Compound; Case; Method; Remark; Result
amorphous Ga-Zn mixed oxide with a molar Ga-to-Zn ratio of 5:1; "O atom (neighbours Ga at 1.81 Å (which has 4 O), Ga at 1.89 Å (5 O), Ga at 1.96 Å (5 O); 2.74 Å from the defect) at an O vacancy holding one H (charge +1; as H on metal; the missing O was bonded to 3 Ga; nearest metals Ga at 1.9 Å, Ga at 2.0 Å, Ga at 2.1 Å, Ga at 3.0 Å and Ga at 3.5 Å)"; r2SCAN; "such values missed their lab check; a learned potential made the glass"; "C_Q(¹⁷O) 4.29 MHz; asymmetry parameter of the nuclear quadrupole interaction 0.31"
amorphous In-Ga-Zn-O (In:Ga:Zn = 1:2:1); "O atom (bonded to 1 In and 2 Ga; 2.98 Å from the defect) at interstitial H (charge -1; as H on metal; nearest metals Ga at 1.7 Å, In at 2.1 Å, Zn at 3.5 Å, Ga at 3.6 Å and Ga at 3.8 Å)"; LAK on r²SCAN geometries; "such values missed their lab check; a learned potential made the glass; usually not the lowest form at this charge; includes a lasting rearrangement of the glass"; C_Q(¹⁷O) 5.47 MHz
amorphous In-Zn mixed oxide with a molar In-to-Zn ratio of 1:5; "O atom (bonded to 1 In and 3 Zn; 2.99 Å from the defect) at an O vacancy holding one H (charge +1; as H on metal; the missing O was bonded to 4 Zn; nearest metals Zn at 1.9 Å, Zn at 2.0 Å, Zn at 2.1 Å, Zn at 3.1 Å and Zn at 3.1 Å)"; LAK on r²SCAN geometries; "such values missed their lab check; a learned potential made the glass"; C_Q(¹⁷O) 2.48 MHz
amorphous In-Ga-Zn oxide (In:Ga:Zn = 10:1:1); O atom (bonded to 4 In at 2.11 to 2.24 Å), defect-free, quenched sample 7; r2SCAN; "such values missed their lab check; a learned potential made the glass"; "C_Q(¹⁷O) -2.42 MHz; asymmetry parameter of the nuclear quadrupole interaction 0.70"
amorphous In-Ga mixed oxide with a molar In-to-Ga ratio of 1:2; "O atom (bonded to 1 In and 2 Ga; 3.06 Å from the defect) at an O vacancy holding one H (charge -1; as H on metal; the missing O was bonded to 2 In and 1 Ga; nearest metals In at 1.6 Å, Ga at 1.8 Å, In at 2.5 Å, Ga at 3.1 Å and Ga at 3.3 Å)"; r2SCAN; "such values missed their lab check; a learned potential made the glass; metals trap two of the electrons, and in HSE06 such forms are almost never as stable as charge +1"; "C_Q(¹⁷O) 5.45 MHz; asymmetry parameter of the nuclear quadrupole interaction 0.31"
amorphous Ga-Zn mixed oxide with a molar Ga-to-Zn ratio of 1:2; "O atom (bonded to 3 Ga; 3.01 Å from the defect) at an O vacancy (charge 0; the missing O was bonded to 1 Ga and 2 Zn; nearest metals Zn at 1.3 Å, Ga at 1.6 Å, Zn at 1.7 Å, Zn at 3.4 Å and Ga at 3.5 Å)"; LAK on r²SCAN geometries; "such values missed their lab check; a learned potential made the glass"; C_Q(¹⁷O) 5.36 MHz
amorphous Ga-Zn oxide (Ga:Zn = 1:1); "O atom (bonded to 1 Ga and 2 Zn; 3.96 Å from the defect) at an O vacancy holding one H (charge +1; as H on metal; the missing O was bonded to 2 Ga and 1 Zn; nearest metals Ga at 1.8 Å, Ga at 2.7 Å, Zn at 3.0 Å, Zn at 3.5 Å and Ga at 3.6 Å)"; LAK on r²SCAN geometries; "such values missed their lab check; a learned potential made the glass"; C_Q(¹⁷O) 4.92 MHz
amorphous form of Ga2O3; "O atom (bonded to 3 Ga; 3.58 Å from the defect) at an O vacancy (charge +2; the missing O was bonded to 3 Ga; nearest metals Ga at 1.7 Å, Ga at 2.1 Å, Ga at 2.8 Å, Ga at 3.1 Å and Ga at 3.6 Å)"; LAK on r²SCAN geometries; "such values missed their lab check; a learned potential made the glass; includes a lasting rearrangement of the glass"; C_Q(¹⁷O) 5.56 MHz
amorphous In-Ga-Zn-O (In:Ga:Zn = 1:3:2); "O atom (of a hydroxyl; neighbours Zn at 2.05 Å (which has 4 O), Zn at 2.15 Å (4 O), In at 2.30 Å (5 O); H at 0.970 Å; 0.97 Å from the defect) at interstitial H (charge -1; as a hydroxyl; nearest metals Zn at 2.6 Å, Zn at 2.7 Å, Ga at 2.7 Å, In at 2.8 Å and Ga at 2.9 Å)"; HSE06 on r²SCAN geometries; "such values missed their lab check; a learned potential made the glass; metals trap two of the electrons, and in HSE06 such forms are almost never as stable as charge +1"; "C_Q(¹⁷O) -5.27 MHz; asymmetry parameter of the nuclear quadrupole interaction 0.47"
amorphous In-Zn mixed oxide with a molar In-to-Zn ratio of 2:1; "O atom (bonded to 4 In; 3.67 Å from the defect) at interstitial H (charge -1; as a hydroxyl; nearest metals In at 2.4 Å, In at 2.7 Å, In at 2.7 Å, In at 3.3 Å and In at 3.4 Å)"; HSE06 on r²SCAN geometries; "such values missed their lab check; a learned potential made the glass; it may ionize in a larger cell; metals trap two of the electrons, and in HSE06 such forms are almost never as stable as charge +1"; C_Q(¹⁷O) -2.06 MHz
amorphous In-Ga-Zn-O (In:Ga:Zn = 3:2:1); "O atom (bonded to 2 In and 1 Ga; 3.74 Å from the defect) at an O vacancy holding one H (charge -1; as H on metal; the missing O was bonded to 3 In; nearest metals In at 1.9 Å, In at 2.0 Å, In at 2.4 Å, In at 3.0 Å and Ga at 3.5 Å)"; LAK on r²SCAN geometries; "such values missed their lab check; a learned potential made the glass; metals trap two of the electrons, and in HSE06 such forms are almost never as stable as charge +1; the sign means little, as η is near 1"; C_Q(¹⁷O) -5.07 MHz
amorphous In-Zn mixed oxide with a molar In-to-Zn ratio of 1:2; "O atom (bonded to 2 In and 2 Zn; 2.23 Å from the defect) at an O vacancy (charge +2; the missing O was bonded to 5 Zn; nearest metals Zn at 2.0 Å, Zn at 2.1 Å, Zn at 2.1 Å, Zn at 2.5 Å and Zn at 2.5 Å)"; r2SCAN; "such values missed their lab check; a learned potential made the glass; includes a lasting rearrangement of the glass"; "C_Q(¹⁷O) 2.52 MHz; asymmetry parameter of the nuclear quadrupole interaction 0.44"
amorphous In-Zn mixed oxide with a molar In-to-Zn ratio of 1:3; "O atom (bonded to 3 Zn; 2.94 Å from the defect) at interstitial H (charge +1; as a hydroxyl; nearest metals Zn at 2.3 Å, Zn at 2.4 Å, In at 2.7 Å, Zn at 2.9 Å and Zn at 3.2 Å)"; LAK on r²SCAN geometries; "such values missed their lab check; a learned potential made the glass; includes a lasting rearrangement of the glass"; C_Q(¹⁷O) -3.80 MHz
amorphous In-Ga-Zn-O (In:Ga:Zn = 4:1:1); O atom (bonded to 3 In at 2.06 to 2.20 Å), quenched structure 5, no defects; HSE06 on r²SCAN geometries; "such values missed their lab check; a learned potential made the glass"; C_Q(¹⁷O) 5.31 MHz
amorphous In-Ga-Zn-O (In:Ga:Zn = 1:3:6); "O atom (bonded to 4 Zn; 3.69 Å from the defect) at an O vacancy (charge +2; the missing O was bonded to 1 Ga and 2 Zn; nearest metals Zn at 1.8 Å, Ga at 2.4 Å, Zn at 2.5 Å, Zn at 2.7 Å and Ga at 2.8 Å)"; LAK on r²SCAN geometries; "such values missed their lab check; a learned potential made the glass; includes a lasting rearrangement of the glass"; C_Q(¹⁷O) 2.02 MHz
amorphous In-Ga-Zn-O (In:Ga:Zn = 5:1:6); O atom (bonded to 3 In and 1 Zn at 2.00 to 2.34 Å), quenched structure 7, no defects; r2SCAN; "such values missed their lab check; a learned potential made the glass"; "C_Q(¹⁷O) 3.11 MHz; asymmetry parameter of the nuclear quadrupole interaction 0.58"
amorphous Ga-Zn mixed oxide with a molar Ga-to-Zn ratio of 2:1; "O atom (bonded to 3 Ga; 3.90 Å from the defect) at an O vacancy (charge +2; the missing O was bonded to 2 Ga and 1 Zn; nearest metals Zn at 2.6 Å, Zn at 3.0 Å, Ga at 3.1 Å, Ga at 3.2 Å and Ga at 3.6 Å)"; HSE06 on r²SCAN geometries; "such values missed their lab check; a learned potential made the glass"; C_Q(¹⁷O) 5.67 MHz
amorphous In-Zn mixed oxide with a molar In-to-Zn ratio of 5:1; "O atom (bonded to 3 In and 1 Zn; 2.83 Å from the defect) at interstitial H (charge -1; as H on metal; nearest metals Zn at 1.7 Å, In at 1.9 Å, In at 2.3 Å, In at 3.1 Å and In at 3.4 Å)"; r2SCAN; "such values missed their lab check; a learned potential made the glass; usually not the lowest form at this charge"; "C_Q(¹⁷O) -1.68 MHz; asymmetry parameter of the nuclear quadrupole interaction 0.33"
amorphous In-Ga-Zn oxide (In:Ga:Zn = 3:1:2); "O atom (bonded to 3 In and 1 Zn; 3.29 Å from the defect) at two interstitial H from a split H2 (charge 0; as one H on metal and a hydroxyl; the metals nearest to either H are Zn at 1.6 Å, Zn at 1.9 Å, Ga at 2.3 Å, Zn at 2.5 Å and In at 2.7 Å)"; r2SCAN; "such values missed their lab check; a learned potential made the glass; includes a lasting rearrangement of the glass"; "C_Q(¹⁷O) -1.40 MHz; asymmetry parameter of the nuclear quadrupole interaction 0.63"
amorphous Ga-Zn mixed oxide with a molar Ga-to-Zn ratio of 1:5; "O atom (neighbours Zn at 1.90 Å (which has 4 O), Zn at 1.91 Å (3 O), Zn at 1.94 Å (4 O), Zn at 2.07 Å (4 O); 3.23 Å from the defect) at an O vacancy holding two H (charge 0; as two H on metals; the missing O was bonded to 1 Ga and 3 Zn; nearest metals Ga at 1.8 Å, Zn at 2.0 Å, Zn at 2.7 Å, Zn at 2.8 Å and Zn at 3.1 Å)"; r2SCAN; "such values missed their lab check; a learned potential made the glass"; "C_Q(¹⁷O) -1.32 MHz; asymmetry parameter of the nuclear quadrupole interaction 0.52"
amorphous In-Ga mixed oxide with a molar In-to-Ga ratio of 2:1; "O atom (bonded to 1 In and 2 Ga; 2.51 Å from the defect) at an O vacancy (charge +2; the missing O was bonded to 3 In and 1 Ga; nearest metals In at 2.3 Å, Ga at 2.4 Å, In at 2.5 Å, In at 3.2 Å and Ga at 3.5 Å)"; HSE06 on r²SCAN geometries; "such values missed their lab check; a learned potential made the glass"; C_Q(¹⁷O) 5.37 MHz
amorphous In-Ga-Zn-O (In:Ga:Zn = 2:3:1); "O atom (bonded to 3 In; to 3 In and 1 Zn without the defect; 2.33 Å from the defect) at an O vacancy (charge +2; the missing O was bonded to 4 In; nearest metals In at 2.0 Å, In at 2.3 Å, In at 2.3 Å, In at 2.4 Å and Ga at 3.8 Å)"; LAK on r²SCAN geometries; "such values missed their lab check; a learned potential made the glass; includes a lasting rearrangement of the glass"; C_Q(¹⁷O) 4.59 MHz
amorphous InGaZnO4 generated with a cooling rate of 3 K/ps; "O atom (bonded to 1 In and 3 Zn; 2.09 Å from the defect) at interstitial H (charge -1; as a hydroxyl; nearest metals Zn at 2.5 Å, In at 2.5 Å, Zn at 2.5 Å, In at 2.6 Å and Zn at 2.6 Å)"; LAK on r²SCAN geometries; "such values missed their lab check; a learned potential made the glass; it may ionize in a larger cell; metals trap two of the electrons, and in HSE06 such forms are almost never as stable as charge +1; includes a lasting rearrangement of the glass"; C_Q(¹⁷O) 2.23 MHz
amorphous In-Ga-Zn oxide (In:Ga:Zn = 1:4:1); "O atom (bonded to 3 In and 1 Ga; 2.94 Å from the defect) at interstitial H (charge -1; as a hydroxyl; nearest metals Ga at 2.5 Å, Zn at 2.7 Å, In at 2.7 Å, Ga at 3.0 Å and In at 3.0 Å)"; LAK on r²SCAN geometries; "such values missed their lab check; a learned potential made the glass; it may ionize in a larger cell; metals trap two of the electrons, and in HSE06 such forms are almost never as stable as charge +1; includes a lasting rearrangement of the glass"; C_Q(¹⁷O) -2.28 MHz